Computed values

One impact of a neutral 50 eV Ar atom on initially bare monoclinic HfO2(-111), after adding 10.7 HF per nm² (incidence along the surface normal, lateral distance 1.26 Å to the H atom 0.3 Å below the top and 1.79 Å to the F atom 0.2 Å below the top, slab temperature 0 K, at peak projectile force) was studied in PBEsol on r²SCAN geometries (remark: not checked against measurements; one trajectory, not a mean), where its P.E. w.r.t. the resting slab and a non-interacting projectile equals 14.61 eV.